Simulation summary

Formula, Space group, Functional, Incompressibility [GPa]
BCl3, P63/m, r²SCAN+rVV10, 8
BaCaMgP2, Cmc21, r²SCAN+rVV10, 49
AgS2Ti, P63/mmc, r2SCAN, 78
Cd4MgO5, I4/mmm, r2SCAN, 150
ScZr3, P63/mmc, r2SCAN, 85
MnO6Sr2W, C2/m, r²SCAN+U, 140
Ca2La3Rh2, C2/m, r2SCAN, 33
Ge2Pd2Y, I4/mmm, r2SCAN, 124
Cu4ScY5, P4/mmm, r2SCAN, 66
BInNi2Ru, P4/mmm, r2SCAN, 201
AgRh5Sc6, Immm, r2SCAN, 137
CaIr2Si, I41/amd, r2SCAN, 158
Cs4PbU3S12, Im-3m, r²SCAN+rVV10, 53
Bi2GaLa, P6/mmm, r²SCAN+rVV10, 59
Fe6Sn6Ti, P6/mmm, r2SCAN, 111
Y2As, Pnma, r²SCAN+rVV10, 65